compound  symmetry  method  e$_{33}$,max [C/m2]  g$_{33}$,max [mV m/N]  maximum thickness-extensional electromechanical coupling k_t² [%]  highest piezoelectric coupling k² for thickness-shear vibration [%]  highest e$_{31}$,f of a substrate-clamped film [C/m2]
rhombohedral ordered K$_{0.25}$Na$_{2.75}$AlF$_6$  R3  r2SCAN  1.56  315.5  33.3  36.5  1.61